Relaxed structures from a DFT study of interstitial H near the interface of amorphous SiO2 on β-Ga2O3(010)

They can include metastable forms and reference structures, such as a clean host or a free molecule. Learned potentials proposed many of the starting structures, and made any amorphous part.

A periodic cell (Ga64HO176Si40, net moment 1 μB), relaxed in r2SCAN:
281
Lattice="12.2476 0 0 -2.7362 11.2917 0 0 0 24.9266" pbc="T T T"
O 1.21 3.109 0.128
O 8.748 5.109 0.332
O 9.968 2.728 0.411
Ga 9.758 6.728 0.545
Ga 0.16 4.505 0.625
Ga 6.746 5.244 0.561
O 7.829 10.542 0.575
Ga 4.119 0.889 0.701
O 6.137 1.313 0.812
O 5.42 4.12 0.786
O 4.777 7.124 0.849
O 8.412 8.076 0.806
O 3.917 9.641 0.763
O 2.195 0.653 1.01
Ga 2.816 6.303 0.963
O 0.521 8.814 1.012
Ga 5.523 10.335 1.015
Ga -2.212 11.232 1.023
O 0.93 6.047 1.097
O -1.563 6.833 2.119
O -0.777 4.089 2.214
Ga 0.414 7.449 2.245
Ga 2.858 9.484 2.207
O -2.215 9.803 2.224
O -0.019 1.215 2.31
O 3.791 2.14 2.333
Ga 4.469 3.865 2.251
O 6.998 5.953 2.33
Ga 7.087 1.546 2.4
Ga 1.888 1.792 2.443
O 7.845 3.228 2.383
Ga 9.729 3.387 2.429
O 3.171 5.146 2.438
Ga 5.695 7.256 2.444
O 6.355 9.004 2.376
O 1.787 10.953 2.351
O 8.365 0.21 2.496
O 2.439 7.661 2.452
Ga 8.289 9.116 2.518
Ga 0.272 4.322 3.749
Ga -1.06 9.949 3.72
Ga 11.242 0.911 3.804
O 1.53 2.987 3.835
Ga 7.234 4.592 3.764
O 9.233 4.815 3.796
Ga 9.838 6.573 3.753
O 0.063 8.52 3.81
O 3.955 9.647 3.815
O 2.281 0.424 3.888
Ga 4.304 0.684 3.876
O 6.113 1.322 3.924
O 9.989 2.24 3.872
O 5.421 4.007 3.865
O 0.866 6.056 3.91
Ga 2.879 6.339 3.913
O 4.742 6.949 3.948
O 8.573 7.907 3.892
Ga 5.777 10.242 3.94
O 7.836 10.464 3.907
Ga 1.793 1.732 5.338
O -0.701 4.042 5.299
O -1.466 6.745 5.329
Ga 2.981 9.389 5.342
O -2.042 9.723 5.312
O -0.034 1.111 5.363
Ga 7.128 1.461 5.438
O 3.773 1.995 5.378
O 7.744 3.205 5.373
Ga 9.712 3.453 5.368
Ga 4.4 3.77 5.393
O 3.156 5.124 5.418
O 7.024 5.72 5.365
Ga 0.38 7.35 5.359
O 2.367 7.627 5.416
O 6.344 8.86 5.397
Ga 8.359 9.125 5.402
O 1.735 10.742 5.395
O 8.336 0.083 5.46
Ga 5.783 7.067 5.454
O 9.958 2.197 6.832
O 1.56 2.896 6.834
Ga 0.326 4.249 6.802
O 9.227 4.727 6.847
O 2.295 0.366 6.903
Ga 4.266 0.617 6.91
Ga 11.203 0.867 6.872
O 6.081 1.201 6.931
Ga 7.219 4.494 6.862
O 0.898 6.002 6.913
Ga 2.916 6.274 6.938
Ga 9.773 6.506 6.852
O 8.57 7.893 6.856
O 0.131 8.484 6.921
O 3.954 9.565 6.913
Ga -1.048 9.878 6.858
Ga 5.807 10.128 6.908
O 7.844 10.406 6.903
O 5.371 3.922 6.968
O 4.781 6.859 6.978
Ga 1.785 1.691 8.288
O 7.734 3.084 8.348
Ga 9.743 3.334 8.325
O -0.669 3.944 8.316
O 8.316 0.041 8.425
O -0.014 0.996 8.401
O 7.098 5.673 8.402
O -1.491 6.633 8.413
Ga 0.353 7.241 8.434
O 2.344 7.585 8.434
O 6.332 8.819 8.415
Ga 8.341 9.078 8.354
Ga 2.944 9.349 8.442
O -2.056 9.632 8.395
Ga 7.054 1.365 8.474
O 3.76 1.982 8.477
O 3.138 5.079 8.46
Ga 5.828 7.005 8.505
O 1.715 10.722 8.483
Ga 4.436 3.777 8.592
O 10.081 2.092 9.848
O 1.462 2.76 9.824
Ga 0.291 4.166 9.841
O 9.326 4.56 9.77
O 8.524 7.793 9.779
Ga 11.263 0.743 9.949
Ga 7.354 4.356 9.877
Ga 9.724 6.383 9.914
Ga 5.791 10.128 9.858
O 7.819 10.35 9.9
O 2.27 0.174 9.989
Ga 4.203 0.672 9.96
O 6.023 1.191 10.004
O 0.888 5.889 9.953
Ga 2.889 6.3 9.951
O 4.781 6.897 9.995
O -0.066 8.213 10.044
O 3.932 9.61 9.974
Ga -1.081 9.694 9.951
O 5.501 4.108 10.085
Ga 1.773 1.614 11.266
O 7.85 3.109 11.254
Ga 9.728 3.213 11.301
O 2.387 7.54 11.337
Ga 8.121 8.759 11.306
O 3.622 1.836 11.42
O -0.627 3.798 11.436
O 3.476 5.083 11.36
O 7.226 5.721 11.395
Ga 5.301 5.759 11.355
O 9.91 9.568 11.412
O 8.176 0.119 11.486
Ga 7 1.548 11.54
O 6.29 9.136 11.51
O 0.06 0.817 11.618
Ga 0.592 7.13 11.65
Ga 3.06 9.199 11.571
O 9.845 6.132 11.728
O 1.604 10.36 11.822
Ga 3.478 3.498 12.129
Si 8.397 6.242 12.485
Si -2.253 10.758 12.509
O 1.674 3.14 12.552
Si 5.551 10.166 12.572
Si 0.327 4.106 12.777
O 0.611 5.66 12.798
O 8.137 7.778 12.844
O -0.039 8.458 12.755
O 9.804 2.342 12.911
O -0.709 11.043 12.9
O 5.942 1.521 12.985
O 4.139 9.566 12.982
Si 0.54 9.919 12.99
O 5.096 6.293 13.121
O 4.646 3.755 13.688
O 9.034 10.444 13.729
O 8.445 5.303 13.803
O 6.423 10.639 13.828
O -0.351 3.44 14.088
Si 5.753 2.527 14.177
Si 10.537 2.571 14.306
Si 4.574 5.382 14.293
O 1.066 9.975 14.531
O 7.106 3.228 14.637
Si 7.773 10.879 14.663
O 3.025 5.508 14.809
O 10.77 1.133 15.043
Si 8.294 4.253 15.005
O 9.644 3.453 15.331
O 5.045 1.804 15.416
O 5.546 5.437 15.559
O 1.294 7.473 15.618
Si 1.254 9.103 15.867
Si 2.355 6.317 16.044
O 7.668 9.944 15.966
O 7.949 4.984 16.406
O 7.066 7.41 16.421
O 2.658 9.52 16.546
O 5.173 9.213 16.631
Si 6.638 5.886 16.655
O 3.592 7.064 16.78
Si 6.747 8.932 16.814
Si 4.606 2.002 16.937
O 3.083 1.48 17.044
O 0.138 9.459 16.989
O 1.635 5.252 17.11
Si 3.807 8.621 17.218
O 4.679 3.566 17.378
H -0.906 5.035 17.79
O 5.543 1.169 17.962
O 6.092 5.599 18.16
O 0.803 1.891 18.302
O 10.529 2.147 18.359
O 6.998 9.075 18.389
Si 2.323 1.387 18.462
O 7.949 1.976 18.494
O 8.79 10.963 18.465
Si -0.015 9.675 18.588
Si 5.25 4.332 18.703
O -0.538 5.252 18.664
Si 1.218 5.446 18.664
O 3.681 8.571 18.838
Si 11.731 1.214 18.913
O 1.507 6.96 19.017
O -1.166 8.643 19.033
O -0.476 11.163 18.966
Si 6.485 1.722 19.16
Si 9.237 2.618 19.202
O 9.362 4.248 19.282
Si 7.853 9.98 19.377
O 3.095 2.326 19.515
O 1.322 9.438 19.469
O 6.053 3.237 19.586
O 4.049 4.81 19.673
Si 2.341 8.203 19.679
O 1.583 4.412 19.83
Si 10.446 5.222 19.933
O 9.816 6.663 20.007
Si 3.006 3.728 20.323
Si 10.135 8.232 20.255
O 8.745 9.003 20.277
O 6.447 0.705 20.392
O 6.922 10.85 20.364
O 11.662 1.192 20.543
O 9.265 2.12 20.733
Si 10.183 0.861 21.213
O -0.985 4.844 21.246
O 2.639 7.752 21.176
O -1.405 8.493 21.663
Si 5.746 0.35 21.828
O 4.255 0.958 21.809
O 3.257 3.415 21.871
O 3.174 10.061 22.068
Si 2.893 8.552 22.577
O 10.087 0.629 22.749
Si 3.466 2.01 22.788
O -0.195 2.877 22.773
Si 11.151 4.206 22.756
O 1.941 1.46 22.949
O 9.564 3.871 22.925
O 6.58 1.108 22.968
O 4.196 7.825 23.233
Si -1.858 8.667 23.205
O 8.852 9.277 23.347
O 1.563 8.413 23.478
Si 0.791 2.121 23.836
O 10.332 7.23 23.875
O -0.827 9.672 23.914
O 6.477 6.377 24.034
O -0.752 5.031 24.073
O 4.102 2.211 24.218
O 7.549 3.057 24.307
Si 5.368 7.514 24.29
Si 7.061 1.504 24.417
Si 9.006 3.712 24.423
O 6.271 8.941 24.363
O 1.531 10.795 24.432
O -0.121 0.902 24.467
Ga 10.232 0.953 24.508
Si 0.726 9.432 24.485
Si 7.873 9.145 24.608
O 8.384 0.58 24.786

A periodic cell (Ga64HO176Si40, charge +1), relaxed in r2SCAN:
281
Lattice="12.2476 0 0 -2.7362 11.2917 0 0 0 24.9266" pbc="T T T"
O 1.24 3.1 0.126
O 8.771 5.131 0.344
O 9.968 2.74 0.422
Ga 9.784 6.746 0.499
O 7.656 10.508 0.533
Ga 0.254 4.546 0.596
Ga 6.75 5.12 0.552
Ga 4.129 0.908 0.695
O 6.126 1.357 0.823
O 5.28 4.178 0.773
O 4.619 7.045 0.797
O 8.41 8.072 0.776
O 3.98 9.623 0.784
O 1.14 6.116 0.892
O 2.224 0.671 1.008
O 0.515 8.801 1.004
Ga 5.574 10.376 0.998
Ga -2.15 11.216 1.015
Ga 2.9 6.422 1.224
O -1.495 6.82 2.063
O -0.706 4.138 2.171
Ga 0.424 7.454 2.234
Ga 2.914 9.554 2.229
O -2.22 9.787 2.193
O 0.002 1.193 2.302
Ga 4.475 3.839 2.302
O 6.955 5.917 2.29
Ga 7.107 1.554 2.408
O 3.791 2.134 2.357
O 7.848 3.245 2.36
Ga 9.763 3.422 2.395
Ga 5.68 7.224 2.416
O 6.342 8.952 2.351
O 1.795 10.966 2.354
O 8.374 0.209 2.501
Ga 1.892 1.782 2.462
O 3.172 5.14 2.507
O 2.448 7.726 2.511
Ga 8.278 9.094 2.494
Ga 0.289 4.313 3.748
O 9.259 4.831 3.74
Ga 9.886 6.579 3.716
Ga -1.069 9.945 3.714
Ga 11.244 0.902 3.787
O 10.026 2.269 3.829
O 1.545 2.983 3.844
Ga 7.254 4.582 3.771
O 0.875 6.068 3.837
O 0.054 8.516 3.798
O 3.972 9.655 3.833
O 2.283 0.413 3.885
Ga 4.312 0.688 3.891
O 6.127 1.322 3.924
O 5.429 4.006 3.889
O 4.738 6.94 3.936
O 8.604 7.892 3.858
Ga 5.792 10.232 3.944
O 7.834 10.449 3.869
Ga 2.884 6.334 4.013
O -0.037 1.101 5.347
O 7.765 3.205 5.342
O -0.686 4.051 5.289
O -1.448 6.737 5.308
O -2.043 9.716 5.301
Ga 7.144 1.458 5.441
Ga 1.795 1.714 5.352
O 3.778 1.987 5.377
Ga 9.733 3.445 5.359
Ga 4.409 3.753 5.42
O 7.037 5.716 5.351
Ga 5.794 7.06 5.447
Ga 0.378 7.361 5.361
O 2.365 7.629 5.417
O 6.357 8.849 5.372
Ga 8.366 9.108 5.389
Ga 2.987 9.395 5.355
O 1.741 10.741 5.398
O 8.356 0.082 5.455
O 3.154 5.105 5.453
O 9.971 2.194 6.815
O 1.564 2.882 6.836
Ga 0.338 4.24 6.805
O 9.239 4.722 6.82
Ga 9.784 6.499 6.837
O 8.578 7.883 6.838
O 2.299 0.358 6.893
Ga 4.275 0.611 6.93
Ga 11.209 0.857 6.866
O 6.092 1.196 6.927
Ga 7.235 4.491 6.864
O 0.906 5.998 6.892
O 0.137 8.483 6.913
O 3.968 9.556 6.912
Ga -1.047 9.874 6.853
Ga 5.819 10.127 6.912
O 7.849 10.395 6.882
O 5.387 3.916 6.977
Ga 2.925 6.261 6.982
O 4.789 6.849 6.968
Ga 1.794 1.675 8.3
O 7.746 3.08 8.329
Ga 9.753 3.323 8.322
O -0.663 3.942 8.309
Ga 8.345 9.068 8.346
O 8.325 0.04 8.418
O -0.009 0.987 8.39
O 7.112 5.673 8.392
O -1.484 6.628 8.396
Ga 0.357 7.235 8.434
O 2.353 7.574 8.427
O 6.338 8.813 8.399
Ga 2.956 9.34 8.444
O -2.054 9.623 8.384
Ga 7.06 1.364 8.478
O 3.771 1.965 8.473
O 3.147 5.061 8.474
Ga 5.836 6.999 8.504
O 1.724 10.709 8.485
Ga 4.448 3.757 8.608
O 10.09 2.087 9.837
O 1.464 2.756 9.82
Ga 0.294 4.161 9.84
O 9.335 4.557 9.756
O 8.529 7.788 9.768
Ga 11.269 0.736 9.942
Ga 7.37 4.356 9.876
O 0.895 5.885 9.94
Ga 9.732 6.38 9.903
Ga -1.081 9.691 9.944
Ga 5.803 10.13 9.857
O 7.824 10.345 9.881
O 2.269 0.174 9.972
Ga 4.212 0.641 9.99
O 6.029 1.185 10.004
Ga 2.897 6.284 9.97
O 4.789 6.885 9.993
O -0.063 8.211 10.032
O 3.947 9.6 9.967
O 5.52 4.103 10.083
O 7.865 3.1 11.24
Ga 1.774 1.615 11.268
Ga 9.739 3.2 11.302
O 2.388 7.54 11.331
Ga 8.128 8.748 11.302
O 3.622 1.837 11.416
O -0.625 3.796 11.432
O 3.491 5.071 11.363
O 7.242 5.715 11.39
Ga 5.316 5.751 11.36
O 9.91 9.568 11.4
O 8.184 0.116 11.478
Ga 7.008 1.545 11.542
O 6.3 9.134 11.504
O 0.059 0.816 11.606
Ga 0.591 7.133 11.646
Ga 3.072 9.196 11.564
O 9.86 6.135 11.715
O 1.611 10.374 11.78
Ga 3.481 3.492 12.148
O 1.673 3.14 12.55
Si 8.416 6.237 12.482
Si -2.251 10.758 12.498
Si 5.561 10.164 12.568
O -0.033 8.477 12.728
Si 0.327 4.108 12.775
O 0.613 5.662 12.786
O 8.148 7.772 12.839
O 9.812 2.331 12.909
O -0.703 11.056 12.871
O 5.943 1.521 12.98
O 4.145 9.568 12.974
Si 0.548 9.937 12.962
O 5.111 6.281 13.124
O 4.646 3.747 13.699
O 9.045 10.44 13.723
O 8.472 5.298 13.797
O 6.434 10.638 13.82
O -0.352 3.445 14.086
Si 5.762 2.522 14.179
Si 10.543 2.564 14.306
Si 4.58 5.378 14.3
O 1.082 9.989 14.498
O 7.113 3.235 14.619
Si 7.783 10.874 14.659
O 3.024 5.506 14.797
O 10.783 1.127 15.041
Si 8.303 4.252 15.002
O 9.646 3.442 15.332
O 5.071 1.793 15.422
O 5.543 5.439 15.57
O 1.291 7.48 15.584
Si 1.251 9.11 15.834
Si 2.344 6.321 16.023
O 7.676 9.931 15.955
O 7.953 4.98 16.402
O 7.075 7.404 16.445
O 2.65 9.525 16.524
O 5.168 9.202 16.584
Si 6.643 5.88 16.664
O 3.577 7.066 16.766
Si 6.741 8.931 16.802
Si 4.62 1.991 16.94
O 0.123 9.464 16.946
O 3.094 1.474 17.033
O 1.616 5.261 17.092
Si 3.803 8.625 17.186
O 4.688 3.554 17.385
H -0.925 5.035 17.808
O 5.551 1.158 17.972
O 6.101 5.585 18.17
O 0.798 1.905 18.278
Si 2.313 1.385 18.439
O 10.53 2.191 18.369
O 6.955 9.111 18.379
O 8.765 10.991 18.448
O 7.953 1.991 18.511
Si -0.03 9.68 18.543
Si 1.212 5.452 18.648
Si 5.253 4.321 18.711
O -0.546 5.267 18.673
O 3.682 8.584 18.809
Si 11.726 1.237 18.899
O -0.51 11.16 18.933
O 1.506 6.965 19.006
O -1.164 8.635 19.008
Si 6.489 1.718 19.17
Si 9.235 2.646 19.216
O 9.357 4.276 19.316
O 1.316 9.459 19.415
Si 7.837 10 19.358
O 3.083 2.312 19.508
O 6.044 3.225 19.607
Si 2.332 8.227 19.634
O 4.048 4.798 19.678
O 1.58 4.414 19.811
Si 10.459 5.236 19.958
O 9.847 6.681 20.077
Si 10.139 8.264 20.245
O 8.735 9.007 20.237
Si 2.994 3.717 20.307
O 6.455 0.695 20.402
O 6.923 10.863 20.368
O 11.668 1.208 20.534
O 9.272 2.138 20.746
O 2.615 7.814 21.146
Si 10.191 0.873 21.205
O -0.962 4.835 21.264
O -1.41 8.602 21.648
Si 5.758 0.366 21.841
O 4.248 0.929 21.813
O 3.227 3.393 21.862
O 3.224 10.086 22.146
Si 2.863 8.568 22.561
O 10.099 0.635 22.744
Si 3.451 1.992 22.774
O -0.207 2.868 22.817
Si 11.162 4.212 22.771
O 9.571 3.88 22.939
O 6.562 1.195 22.961
O 1.931 1.43 22.963
O 4.102 7.728 23.233
Si -1.872 8.716 23.187
O 8.83 9.305 23.348
O 1.533 8.426 23.465
O 10.331 7.256 23.82
Si 0.79 2.098 23.854
O -0.853 9.704 23.95
O -0.747 5.046 24.095
O 6.405 6.276 24.057
O 4.099 2.208 24.201
Si 5.316 7.432 24.236
O 6.236 8.822 24.292
Si 7.034 1.567 24.418
O 7.523 3.139 24.355
Si 9.022 3.736 24.435
O -0.132 0.876 24.499
Ga 10.219 0.957 24.495
Si 0.713 9.444 24.486
O 1.546 10.788 24.456
Si 7.818 9.11 24.571
O 8.356 0.646 24.776

A periodic cell (Ga64HO176Si40, charge -1), relaxed in r2SCAN:
281
Lattice="12.2476 0 0 -2.7362 11.2917 0 0 0 24.9266" pbc="T T T"
O 1.168 3.103 0.097
O 8.789 5.184 0.322
O 9.954 2.783 0.401
Ga 0.166 4.58 0.427
Ga 6.727 5.078 0.508
Ga 9.763 6.803 0.473
O 7.543 10.505 0.563
Ga 4.138 0.968 0.692
O 6.101 1.424 0.838
O 5.206 4.227 0.784
O 4.582 7.049 0.819
O 8.348 8.079 0.779
O 3.977 9.648 0.795
O 1.099 6.113 0.86
Ga -2.03 11.122 0.908
O 2.264 0.704 1.012
O 0.608 8.832 1.038
Ga 5.551 10.438 0.989
Ga 2.864 6.395 1.209
O -0.73 4.179 2.097
O -1.511 6.857 2.052
Ga 0.406 7.447 2.221
Ga 2.877 9.544 2.212
O -2.216 9.766 2.174
O 0.022 1.125 2.254
Ga 9.756 3.44 2.338
Ga 4.443 3.853 2.318
O 6.94 5.902 2.264
Ga 7.088 1.57 2.419
Ga 1.848 1.792 2.435
O 3.771 2.15 2.396
O 7.834 3.259 2.364
Ga 5.669 7.215 2.401
O 6.314 8.948 2.386
O 1.807 10.99 2.362
O 8.345 0.224 2.526
O 3.119 5.131 2.517
O 2.439 7.705 2.512
Ga 8.254 9.117 2.474
Ga 11.248 0.906 3.731
Ga 0.258 4.33 3.675
Ga 7.245 4.599 3.741
O 9.252 4.844 3.725
Ga 9.87 6.596 3.695
Ga -1.086 9.954 3.701
O 10.043 2.289 3.779
O 1.499 2.989 3.819
O 0.846 6.081 3.825
O 8.588 7.908 3.844
O 0.049 8.532 3.792
O 3.943 9.647 3.83
O 2.269 0.419 3.884
Ga 4.291 0.71 3.881
O 6.108 1.345 3.938
O 5.417 4.024 3.893
O 4.73 6.927 3.929
Ga 5.765 10.216 3.932
O 7.823 10.457 3.863
Ga 2.868 6.347 3.999
O -0.697 4.072 5.246
O -0.056 1.105 5.316
Ga 1.772 1.724 5.323
O 7.763 3.207 5.333
Ga 9.728 3.457 5.314
O 7.035 5.724 5.338
O -1.468 6.755 5.293
Ga 0.361 7.37 5.343
O -2.057 9.723 5.294
Ga 7.137 1.462 5.443
O 3.756 2.002 5.38
Ga 4.394 3.764 5.415
O 3.135 5.114 5.446
Ga 5.783 7.061 5.435
O 2.35 7.635 5.414
O 6.34 8.851 5.376
Ga 8.35 9.118 5.371
Ga 2.965 9.405 5.351
O 1.725 10.756 5.398
O 8.336 0.075 5.451
Ga 11.194 0.861 6.833
O 9.965 2.205 6.781
O 1.541 2.889 6.812
Ga 0.32 4.251 6.764
Ga 7.232 4.493 6.843
O 9.233 4.729 6.802
Ga 9.767 6.508 6.817
O 8.564 7.894 6.827
Ga -1.059 9.881 6.843
O 2.285 0.365 6.887
Ga 4.26 0.623 6.919
O 6.081 1.205 6.929
O 0.891 6.007 6.877
O 0.126 8.491 6.903
O 3.948 9.559 6.911
Ga 5.801 10.125 6.906
O 7.833 10.401 6.874
O 5.38 3.924 6.967
Ga 2.913 6.274 6.968
O 4.781 6.851 6.959
Ga 1.775 1.685 8.274
O 7.741 3.08 8.312
Ga 9.746 3.329 8.293
O -0.673 3.95 8.278
Ga 8.332 9.079 8.337
O 8.305 0.038 8.418
O -0.023 0.986 8.361
O 7.109 5.676 8.373
O -1.499 6.638 8.376
Ga 0.349 7.235 8.419
O 2.345 7.579 8.417
O 6.32 8.816 8.393
Ga 2.942 9.347 8.447
O -2.062 9.627 8.376
Ga 7.048 1.368 8.481
O 3.756 1.979 8.46
O 3.138 5.067 8.457
Ga 5.829 6.998 8.496
O 1.715 10.722 8.481
Ga 4.44 3.769 8.597
O 9.329 4.554 9.736
O 8.509 7.79 9.75
O 10.088 2.084 9.803
O 1.437 2.752 9.797
Ga 0.276 4.166 9.816
Ga 11.268 0.733 9.92
Ga 7.37 4.353 9.863
O 0.884 5.886 9.911
Ga 9.714 6.381 9.876
Ga -1.08 9.694 9.933
Ga 5.788 10.131 9.86
O 7.812 10.349 9.864
O 2.265 0.176 9.962
Ga 4.196 0.668 9.973
O 6.017 1.189 10.006
Ga 2.887 6.281 9.963
O 4.786 6.876 9.986
O -0.06 8.217 10.014
O 3.93 9.598 9.974
O 5.523 4.101 10.063
O 7.861 3.08 11.216
Ga 1.761 1.622 11.252
Ga 9.733 3.169 11.287
O 3.483 5.049 11.329
O 2.375 7.537 11.318
Ga 8.126 8.737 11.299
O 3.604 1.851 11.399
O -0.644 3.796 11.403
Ga 5.311 5.734 11.354
O 7.246 5.705 11.366
O 9.907 9.562 11.374
O 8.159 0.108 11.484
O 6.303 9.14 11.498
O 0.058 0.804 11.583
Ga 6.985 1.541 11.561
Ga 0.576 7.139 11.639
Ga 3.055 9.193 11.579
O 9.867 6.16 11.681
O 1.602 10.357 11.83
Ga 3.458 3.496 12.173
O 1.648 3.136 12.529
Si 8.426 6.222 12.463
Si -2.255 10.746 12.483
Si 5.559 10.157 12.576
O 0.604 5.656 12.746
O -0.063 8.469 12.721
Si 0.301 4.108 12.757
O 8.137 7.751 12.826
O 9.833 2.267 12.866
O -0.715 11.044 12.876
O 5.901 1.514 12.981
O 4.149 9.543 12.975
Si 0.533 9.916 13.007
O 5.11 6.25 13.111
O 4.61 3.737 13.697
O 8.514 5.254 13.744
O 9.019 10.399 13.677
O 6.429 10.629 13.825
O -0.385 3.445 14.051
Si 5.731 2.519 14.19
Si 10.535 2.532 14.281
Si 4.564 5.38 14.314
O 1.035 9.952 14.546
O 7.094 3.244 14.552
Si 7.792 10.85 14.657
O 3.02 5.528 14.792
O 10.825 1.101 15.001
Si 8.299 4.234 14.977
O 9.6 3.365 15.286
O 5.06 1.804 15.444
O 5.55 5.398 15.559
O 1.319 7.471 15.624
Si 1.253 9.085 15.902
O 7.71 9.918 15.95
Si 2.372 6.307 16.087
O 7.954 4.98 16.349
O 7.028 7.402 16.361
O 2.671 9.535 16.535
Si 6.653 5.875 16.649
O 5.205 9.268 16.607
O 3.653 7.101 16.709
Si 6.768 8.921 16.808
Si 4.64 1.989 16.986
O 0.14 9.441 17.022
O 3.116 1.472 17.093
O 1.725 5.236 17.125
Si 3.846 8.644 17.188
O 4.738 3.55 17.418
O 5.602 1.144 17.972
O 6.142 5.587 18.158
O 0.841 1.834 18.422
O 7.039 9.035 18.37
Si 2.37 1.369 18.529
O 10.565 2.045 18.493
O 8.035 1.863 18.57
H 9.675 6.259 18.62
Si 0.022 9.645 18.636
O 8.879 10.875 18.558
Si 5.335 4.311 18.739
O -0.467 5.308 18.681
Si 1.108 5.438 18.657
O 3.757 8.581 18.809
Si 11.775 1.138 19.028
O 1.63 6.946 18.958
O -0.402 11.143 19.02
Si 6.557 1.682 19.175
O -1.077 8.611 19.164
Si 9.286 2.592 19.324
O 9.281 4.175 19.419
O 1.415 9.454 19.437
Si 7.941 9.841 19.411
O 3.179 2.317 19.552
O 6.147 3.203 19.592
Si 10.405 5.412 19.643
Si 2.396 8.186 19.616
O 1.688 4.443 19.81
O 4.184 4.792 19.755
O 8.775 8.762 20.242
Si 3.05 3.754 20.31
O 6.424 0.679 20.428
Si -1.976 8.212 20.439
O 6.994 10.661 20.432
O 11.695 1.043 20.662
O 9.261 1.948 20.823
O 10.299 6.665 20.784
O -1.024 4.506 21.016
O 2.659 7.838 21.158
Si 10.191 0.704 21.259
O -1.393 8.999 21.755
Si 5.748 0.391 21.87
O 4.231 0.929 21.871
O 3.25 3.422 21.884
O 3.231 10.121 22.23
Si 11.079 4.152 22.538
Si 2.807 8.602 22.566
O 10.037 0.418 22.802
Si 3.43 2.031 22.78
O -0.386 2.747 22.866
O 9.478 3.855 22.878
O 6.546 1.265 22.98
O 1.907 1.465 22.965
O 3.984 7.725 23.317
Si -1.873 8.871 23.265
O 1.421 8.514 23.417
O 8.799 9.347 23.415
Si 0.72 2.088 23.827
O -0.796 5.028 23.892
O -1.79 7.41 23.896
O 6.336 6.258 24.049
O 4.073 2.253 24.216
Si 5.255 7.421 24.24
O -0.934 9.858 24.184
O 6.182 8.8 24.261
Si 7.013 1.652 24.431
O 7.489 3.24 24.418
Si 9.035 3.794 24.39
O -0.137 0.825 24.508
Ga 10.217 0.983 24.475
Si 0.705 9.511 24.523
O 1.569 10.829 24.485
Si 7.741 9.125 24.58
O 8.331 0.749 24.821
